DFT results

ScHfN₂ (space group R3̄m, No. 166) by DFT-PBEsol => bulk modulus 245 GPa
LiZnN (space group F4̄3m, No. 216) by PET-OMat-S+D3(BJ) (machine-learned potential) => bulk modulus 126 GPa
V₂Co₃Al (space group P4/mmm, No. 123) by DFT-PBEsol => bulk modulus 206 GPa
Co3Pt6Cu2Ni (space group C2/m) by EAM (force field) => bulk modulus 214 GPa
MnPd₅P (space group P4/mmm, No. 123) by PET-OMat-S (machine-learned potential) => bulk modulus 150 GPa
AgAlS₂ (space group R3̄m, No. 166) by DFT-PBEsol => bulk modulus 78 GPa
LuTaO₄ (space group Cmc2₁, No. 36) by DFT-PBEsol => bulk modulus 107 GPa
ordered K₀.₅Na₁.₅S (space group P4̄m2, No. 115) by DFT-PBEsol => bulk modulus 26 GPa
CoNi5 (space group Cmmm) by PET-OMat-S (machine-learned potential) => bulk modulus 197 GPa
V₄C₂As₃P (space group Pm, No. 6) by r²SCAN+D3(BJ) => bulk modulus 72 GPa
MgPt2In (space group I4/mmm) by DFT-HSE06 => bulk modulus 153 GPa
PtAl₄ (space group I4/mmm, No. 139) by EAM (force field) => bulk modulus 104 GPa